Calculated properties

1. phosphosilicate glass (PSG) with P:Si = 1:8 (Si32P4O74 model), reaction P-O + HCl → P-Cl + H-O of one molecule with one P-O bond, one site chosen for a low-lying TS, bond length 1.58 Å, attacked P neighbors: 4 O, leaving O neighbors: 1 P + 1 Si, P–O–Si angle: 137°: r²SCAN on r²SCAN+rVV10 geometries (remark: the same calculation in r2SCAN+rVV10 missed its lab check on reaction energies; the glass is a bond-switching model) reaction energy (from the free gas and the empty glass, negative if favourable) 0.24 eV
2. anatase TiO2, Cu at the Ti position (CuTi), charge 0, spin 3/2, about C2v symmetry, nucleus: Ti with 6 O at 1.81 to 2.10 Å, 3.15 Å from the atom with the most spin, mean of 2 alike: hybrid DFT (HSE06) (remark: hardly checked against measurements for such a metal; a lower, rearranged state exists) principal ⁴⁷Ti hyperfine value (smallest in size) 1.20 MHz, principal ⁴⁷Ti hyperfine value (middle in size) 1.52 MHz, principal ⁴⁷Ti hyperfine value (largest in size) 1.73 MHz, core-polarization part of the isotropic ⁴⁷Ti hyperfine coupling -0.37 MHz
3. free pair of neutral sodium and lutetium atoms, energy: CM frame, scattering: classical, potential: repulsive part, state: lowest found: scalar-relativistic CCSD(T) (remark: not checked against measurements) momentum-transfer cross section (at 100 eV) 3.57 Å², momentum-transfer cross section (at 300 eV) 2.04 Å², momentum-transfer cross section (at 1000 eV) 1.06 Å², momentum-transfer cross section (at 3000 eV) 0.530 Å²
4. α-cristobalite SiO2(101) slab bearing 4.9 single silanols (≡Si-OH) per square nanometer of surface, band of the skeletal bend at CH bonded to two C (the lower in wavenumber of 2 such; one mode per cell) at the reacting site after the step O-H* + SiPh(OMe)3 → O-SiPh(OMe)2* + MeOH, 1.6 nm² supercell: r²SCAN+rVV10 (remark: not checked against measurements; the product may have lower forms) infrared intensity (per cell, field normal to the surface) 0.8 km/mol